DFT results

Crystal; Case; Theory; Remark; E(+2/+1) − EV, with EV of amorphous In2O3 [eV]; E(+2/0) − EV, with EV of amorphous In2O3 [eV]
oxygen vacancy (V_O) close to the interface between amorphous HfO2 and amorphous In2O3; at a depth of 6.5 Å in amorphous In2O3 from interface 1; r2SCAN meta-GGA; "one site in one model; one charge is only metastable; the glass itself may hold the carrier; a lower structure may be missing; the same calculation in HSE06 missed its lab check"; 1.67; 1.66